Simulation summary

ScInMn2O6 (R3), Ga substituting for In, 1 in 4 by r2SCAN meta-GGA => substitution energy -0.20 eV
alpha-Ta2C (P-3m1), Na substituting for Ta, 1 in 18 by PET-OMat-S (machine-learned potential) => substitution energy 3.75 eV
tetragonal Cs₃KS₂ (P4̄m2), substitutional Ba impurity at the Cs site (Ba_Cs) (site 2 of 3), 1 of 12 replaced by DFT (PBEsol) => substitution energy 0.09 eV
monoclinic Ag₂ZnSiS₄ (Pc), substitutional Sb impurity at the S site (Sb_S) (site 2 of 4), 1 of 16 replaced by r²SCAN+D3(BJ)-ATM (remark: doubtful: it includes the strain energy of another functional's geometry) => substitution energy 2.61 eV
orthorhombic Mo₂SSe₃ (Pmm2), substitutional Fe impurity at the Mo site (Fe_Mo) (site 3 of 4), 1 of 8 replaced by DFT-LDA (remark: doubtful: it includes the strain energy of another functional's geometry) => substitution energy 2.51 eV
monoclinic Y₃Cu₂Ga₉ (C2/m), substitutional Sn impurity at the Ga site (Sn_Ga) (6-fold site), 1 of 18 replaced by DFT-LDA (remark: doubtful: it includes the strain energy of another functional's geometry) => substitution energy 0.47 eV
rhombohedral In₃Te₄ (R3̄m), substitutional B impurity at the Te site (B_Te) (3-fold site), 1 of 16 replaced by HSE06+D3(BJ) => substitution energy 3.79 eV
wolframite-type nickel molybdate (P2/c), substitutional Nb impurity at the Ni site (Nb_Ni), 1 of 4 replaced by r2SCAN meta-GGA (remark: not the ground state; doubtful) => substitution energy -3.05 eV
monoclinic Sr₂CrNbO₆ (C2/m), substitutional S impurity at the O site (S_O) (5-fold site), 1 of 18 replaced by r²SCAN+rVV10 (remark: not the ground state; doubtful: it includes the strain energy of another functional's geometry) => substitution energy 4.28 eV
γ-Sr₂GeSe₄, substitutional I impurity at the Se site (I_Se) (3-fold site), 1 of 16 replaced by DFT-LDA (remark: doubtful: it includes the strain energy of another functional's geometry) => substitution energy 0.40 eV
tetragonal HfNi₄Al₃ (P4/mmm), substitutional Pb impurity at the Al site (Pb_Al) (site 3 of 3), 1 of 12 replaced by HSE06 hybrid DFT => substitution energy 2.30 eV
TiSnS2Se2 (Imm2), Sb substituting for Ti, 1 in 6 by TM (remark: doubtful: it includes the strain energy of another functional's geometry) => substitution energy 2.80 eV
Lu4NiGa12 (Im-3m), Zr substituting for Lu, 1 in 8 by DFT (PBEsol) (remark: doubtful) => substitution energy 0.37 eV
monoclinic SrP₃ (C2/m), substitutional Sn impurity at the P site (Sn_P) (site 2 of 4), 1 of 24 replaced by DFT (PBEsol) (remark: doubtful) => substitution energy 0.67 eV
tetragonal TiCu₆GeSe₈ (I4̄m2), substitutional Te impurity at the Se site (Te_Se) (next to 3 Cu and 1 Ti), 1 of 16 replaced by r²SCAN+SOC (remark: doubtful: it includes the strain energy of another functional's geometry) => substitution energy 0.65 eV
tetragonal BaMg₆Al₂ (P4/mmm), substitutional Sn impurity at the Mg site (Sn_Mg) (12-fold site), 1 of 48 replaced by BLYP (remark: doubtful: it includes the strain energy of another functional's geometry) => substitution energy -0.45 eV
Sr8Pd5Au (I-4), Ca substituting for Sr (next to 1 Au and 2 Pd), 1 in 16 by MACE-MPA-0 (machine-learned potential) => substitution energy -0.03 eV
cubic Ti₆PtAu (Pm3̄), substitutional Cu impurity at the Au site (Cu_Au), 1 of 4 replaced by r2SCAN meta-GGA => substitution energy 1.42 eV
monoclinic In₃Ga₅N₈ (Cm), substitutional Zn impurity at the In site (Zn_In) (site 2 of 3), 1 of 6 replaced by DFT (PBEsol) => substitution energy 1.07 eV
tetragonal Hf₅Te₄ (I4/m), substitutional I impurity at the Te site (I_Te), 1 of 12 replaced by optPBE-vdW => substitution energy 0.75 eV
ThSi2-type yttrium disilicide, substitutional Pb impurity at the Y site (Pb_Y), 1 of 10 replaced by DFT (PBEsol) => substitution energy 3.65 eV
tetragonal Nb₅Se₄ (I4/m), substitutional Sn impurity at the Nb site (Sn_Nb) (12-fold site), 1 of 15 replaced by r²SCAN+SOC (remark: doubtful: it includes the strain energy of another functional's geometry) => substitution energy 2.10 eV
Cr5Ge3C (P63/mcm), Mo substituting for Cr (8-fold site), 1 in 20 by SevenNet-l3i5 (machine-learned potential) => substitution energy -0.03 eV
Ge11Si5 (P1), As substituting for Ge (site 1 of 11), 1 in 44 by LAK (remark: doubtful: it includes the strain energy of another functional's geometry) => substitution energy 0.71 eV